First-principles data

Calculations on the reaction N-H* + HfCl4 → N-HfCl3* + HCl at a full inhibitor layer of trichloro(propyl)silane (bound by Si(nPr)Cl3 + H* → SiC3H7Cl2* + HCl; 2.6 per nm²), less one molecule per cell, on amorphous Si₃N₄ surface with 4.3 NH₂ nm⁻² and 4.3 NH nm⁻² (surface cell area 1.16 nm²) with optB88-vdW//r2SCAN+rVV10 (remark: not checked against measurements; its edge-sharing tetrahedra may be unusually reactive; one patch of a glass that a learned potential made; the slab has a lower form) yield a ΔE, separated reactants → separated products of 0.79 eV.
With PBE0-D3(BJ)//ωB97X-D3(BJ), we obtain for the gas-phase dissociative ionization e⁻ + Si(OH)(OtBu)2 → Si(OH)(OtBu)⁺ + OtBu + 2 e⁻ (remark: not checked against measurements) a thermodynamic threshold energy at 0 K of 11.18 eV.
Calculations on the gas-phase reaction As(NEt2)3 + H2O → As(NEt2)2(OH) + HNEt2 with ωB97M(2)//PBE0-D3(BJ) (remark: not checked against measurements) yield a 298 K reaction enthalpy of -23.9 kJ mol⁻¹.
Calculations on Nb2CS MAX phase in P63/mmc (r2SCAN structure) with r2SCAN + Boltzmann transport with a constant mean free path (remark: not checked against measurements) yield a three-axis-averaged transverse orbital Δρ/ρ(0) at Bℓ = 100 T nm (ℓ the mean free path) of 2.0 %, a three-axis-averaged transverse orbital Δρ/ρ(0) at Bℓ = 1000 T nm (ℓ the mean free path) of 52 %, an orbital Δρ/ρ (B ∥ I, three-axis average, Bℓ = 100 T nm) of 0.58 % and an orbital Δρ/ρ (B ∥ I, three-axis average, Bℓ = 1000 T nm) of 11 %.
Calculations on bond scission in adsorbed SiClF₂ yielding SiF₂* + Cl* on the Ni/Si termination of NiSi(010) (Miller indices for b < a < c) with RPBE//rev-vdW-DF2 yield an intrinsic activation energy of the surface step, from the adsorbed reactant of 0.20 eV.
Calculations on the surface reaction H₂(ad) → 2 H(ad) on Mo(110) with coadsorbed cyclopentadienyl at 2.3 nm⁻² (supercell area of 1.75 nm²) with rev-vdW-DF2 (remark: this method missed its lab check on clean surfaces' barriers; the clean surface's value is doubtful; the clean surface's cell may differ in width) yield a change in apparent activation energy relative to the clean surface, both measured from the gas phase of -0.09 eV.
With r2SCAN ΔSCF on r2SCAN+rVV10 geometries, we obtain for a surface Ru atom (bonded to O and 9 Ru, and to F of the adsorbate; 1.2 Å below the adsorbate-free surface's top heavy atom; one of 3 alike) beside reacted SF4 (split into F3S (on Ru) and F (on Ru)) on Ru(0001)-(2×2) with 0.25 ML of O in hcp sites (adsorbed at a surface density of 0.99 × 10¹⁴ per cm²) (remark: its lab check passed, but had no case like this; other products may be lower) a Ru 3d5/2 core-level binding energy relative to EF (calibrated against one experimental peak) of 280.22 eV, a ΔBE(Ru 3d5/2) vs. the substrate peak of 0.23 eV, an initial-state Ru 3d5/2 chemical shift referenced to the substrate signal of 0.28 eV and a final-state contribution to the Ru 3d5/2 core-level shift relative to the substrate peak of -0.05 eV.
Calculations on the gas-phase reaction Zn(allyl)Cl → ZnCl + allyl with a collision-limit estimate on ωB97M(2)//PBE0-D3(BJ) (remark: not checked against measurements) yield a log10 of the upper-bound first-order rate constant (s⁻¹) in the high-pressure limit at 200 °C of -9.8, a log10 of the upper-bound first-order rate constant (s⁻¹) in the high-pressure limit at 300 °C of -5.0 and a log10 of the upper-bound first-order rate constant (s⁻¹) in the high-pressure limit at 400 °C of -1.6.